Computed values

crystal & space group & theory & mass per unit volume [g/cc] & ⟨d_NN⟩ [Å] & cell parameter a [Å] & c [Å] & average bond length from Mg to its 4 closest atoms [Å] & average bond length from Sn to its 4 closest atoms [Å] \\
\hline
Mg2SnZn3S3Se3 & P31m & DFT (PBE) & 3.898 & 2.477 & 6.963 & 7.066 & 2.542 & 2.830 \\